compound  symmetry  system  method  remark  result  experimental value
rhombohedral Ga2AlInO6  R3  -  DFT (PBE)  -  V/N 10.4 Å^3/atom  -
Ruddlesden–Popper Sr3Ti2O7  I4/mmm  La substituting for Sr (12-fold site), 1 in 6  DFT (PBEsol)  doubtful: it includes the strain energy of another functional's geometry  substitution energy -0.48 eV  -
Ti5NbC3N3  Cm  -  AM05  -  electronic DOS in a window of about ±0.4 eV centered on the Fermi energy 0.327 states/eV per atom  -
orthorhombic Cd3SeS2  Cmc21  (110) slab, film thickness 12.6 Å  r2SCAN meta-GGA  -  computed E_g 1.96 eV  -
β-TaNO  P21/c  (001) slab, film thickness 5.1 Å  HSE06@PBE  -  computed E_g 3.06 eV  bulk TaNO (P21/c): band gap = 2.29 eV
rhombohedral ScBi2FeO6  R3  -  PBE+U  not the ground state  largest local magnetic moment (spin contribution) 4.268 μ_B  -
SnSiGeC  Imm2  -  DFT (PBE)  -  V/N 18.4 Å^3/atom  -
monoclinic Ag3AuHg4Te4I4  Pm  -  DFT (PBEsol)  doubtful: the cell and its end members may not have kept one structure  energy of mixing ΔE_mix (reference states: AgHgTeI and AuHgTeI, both in space group Pmma) -2.731 meV/atom  -